Calculations on BaAu6Ga2Ge2 in P-1 with r²SCAN yield an interband ε2 (0.5 eV) of 57, an interband ε2 (0.75 eV) of 41, an interband ε2 (1 eV) of 38, an interband ε2 (1.25 eV) of 30, an interband ε2 (1.5 eV) of 28 and an interband ε2 (2 eV) of 19. With r²SCAN, we obtain for NiCu5Ga2 in Pbam an interband ε2 (3 eV) of 8.1 and an interband ε2 (5 eV) of 7.7. Calculations on Y3GeO2 in Immm with r²SCAN yield an interband ε2 (0.5 eV) of 27, an interband ε2 (0.75 eV) of 15, an interband ε2 (1 eV) of 9.3, an interband ε2 (1.25 eV) of 8.8, an interband ε2 (1.5 eV) of 7.6 and an interband ε2 (2 eV) of 5.6. With r²SCAN, we obtain for Nb2NiB3 in Fmmm an interband ε2 (3 eV) of 18 and an interband ε2 (5 eV) of 12. Calculations on Mg3ZnAl12 in P4/mmm with r²SCAN yield an interband ε2 (3 eV) of 7.3 and an interband ε2 (5 eV) of 1.3. With r2SCAN+rVV10, we obtain for Y3Sb2As in I4/mmm an interband ε2 (0.5 eV) of 5.4, an interband ε2 (0.75 eV) of 2.7, an interband ε2 (1 eV) of 7.3, an interband ε2 (1.25 eV) of 14, an interband ε2 (1.5 eV) of 13 and an interband ε2 (2 eV) of 11. With r²SCAN, we obtain for MgInSn in P2/m an interband ε2 (0.5 eV) of 139, an interband ε2 (0.75 eV) of 81, an interband ε2 (1 eV) of 61, an interband ε2 (1.25 eV) of 36, an interband ε2 (1.5 eV) of 28 and an interband ε2 (2 eV) of 13. Calculations on Pt3Zn in I4/mmm with r²SCAN yield an interband ε2 (0.5 eV) of 65, an interband ε2 (0.75 eV) of 62, an interband ε2 (1 eV) of 74, an interband ε2 (1.25 eV) of 61, an interband ε2 (1.5 eV) of 46 and an interband ε2 (2 eV) of 36. Calculations on CaPd4InSn2 in R-3m with r²SCAN yield an interband ε2 (0.5 eV) of 63, an interband ε2 (0.75 eV) of 25, an interband ε2 (1 eV) of 13, an interband ε2 (1.25 eV) of 13, an interband ε2 (1.5 eV) of 13 and an interband ε2 (2 eV) of 9.5. Calculations on Zr6Co23 in Fm-3m with r²SCAN yield an interband ε2 (3 eV) of 20 and an interband ε2 (5 eV) of 7.2. Calculations on Ca2PtZn2 in C2/c with r²SCAN yield an interband ε2 (0.5 eV) of 77, an interband ε2 (0.75 eV) of 64, an interband ε2 (1 eV) of 45, an interband ε2 (1.25 eV) of 29, an interband ε2 (1.5 eV) of 21 and an interband ε2 (2 eV) of 10. With r²SCAN, we obtain for O3-NaTiS2 in R-3m an interband ε2 (0.5 eV) of 19, an interband ε2 (0.75 eV) of 7.8, an interband ε2 (1 eV) of 4.1, an interband ε2 (1.25 eV) of 1.2, an interband ε2 (1.5 eV) of 0.38 and an interband ε2 (2 eV) of 0.65. Calculations on MnRh3Ge2 in P6_3/mmc with r²SCAN yield an interband ε2 (0.5 eV) of 55, an interband ε2 (0.75 eV) of 36, an interband ε2 (1 eV) of 35, an interband ε2 (1.25 eV) of 24, an interband ε2 (1.5 eV) of 23 and an interband ε2 (2 eV) of 19. With r²SCAN, we obtain for CaSc2Mg in P4mm an interband ε2 (0.5 eV) of 62, an interband ε2 (0.75 eV) of 44, an interband ε2 (1 eV) of 26, an interband ε2 (1.25 eV) of 24, an interband ε2 (1.5 eV) of 21 and an interband ε2 (2 eV) of 15. With r2SCAN+rVV10, we obtain for PtTe2Se2 in C2/m an interband ε2 (0.5 eV) of 15, an interband ε2 (0.75 eV) of 13, an interband ε2 (1 eV) of 12, an interband ε2 (1.25 eV) of 17, an interband ε2 (1.5 eV) of 16 and an interband ε2 (2 eV) of 18. With r²SCAN, we obtain for Hf2MoIr in Fm-3m an interband ε2 (0.5 eV) of 45, an interband ε2 (0.75 eV) of 30, an interband ε2 (1 eV) of 19, an interband ε2 (1.25 eV) of 14, an interband ε2 (1.5 eV) of 17 and an interband ε2 (2 eV) of 23. With r²SCAN, we obtain for Zr5TaSb2 in I4/mcm an interband ε2 (3 eV) of 15 and an interband ε2 (5 eV) of 11. With r²SCAN, we obtain for HfNbGaC in P-3m1 an interband ε2 (0.5 eV) of 57, an interband ε2 (0.75 eV) of 39, an interband ε2 (1 eV) of 31, an interband ε2 (1.25 eV) of 23, an interband ε2 (1.5 eV) of 22 and an interband ε2 (2 eV) of 20. With r²SCAN, we obtain for V4MoRu3 in Pmmm an interband ε2 (0.5 eV) of 74, an interband ε2 (0.75 eV) of 50, an interband ε2 (1 eV) of 49, an interband ε2 (1.25 eV) of 40, an interband ε2 (1.5 eV) of 39 and an interband ε2 (2 eV) of 38. With r2SCAN+rVV10, we obtain for BaAuSe2 in P4mm an interband ε2 (0.5 eV) of 0.37, an interband ε2 (0.75 eV) of 3.3, an interband ε2 (1 eV) of 4.5, an interband ε2 (1.25 eV) of 5.0, an interband ε2 (1.5 eV) of 4.9 and an interband ε2 (2 eV) of 6.8. Calculations on MgVNi2 in P4/mmm with r²SCAN yield an interband ε2 (0.5 eV) of 59, an interband ε2 (0.75 eV) of 38, an interband ε2 (1 eV) of 33, an interband ε2 (1.25 eV) of 32, an interband ε2 (1.5 eV) of 25 and an interband ε2 (2 eV) of 23. With r²SCAN, we obtain for Ca2Ag7 in Cmcm an interband ε2 (3 eV) of 2.6 and an interband ε2 (5 eV) of 4.1. With r²SCAN, we obtain for SrYPd2 in P4/mmm an interband ε2 (0.5 eV) of 20, an interband ε2 (0.75 eV) of 13, an interband ε2 (1 eV) of 20, an interband ε2 (1.25 eV) of 22, an interband ε2 (1.5 eV) of 19 and an interband ε2 (2 eV) of 12. With r²SCAN, we obtain for Ca2MgCu2 in Immm an interband ε2 (0.5 eV) of 72, an interband ε2 (0.75 eV) of 42, an interband ε2 (1 eV) of 29, an interband ε2 (1.25 eV) of 17, an interband ε2 (1.5 eV) of 12 and an interband ε2 (2 eV) of 7.4.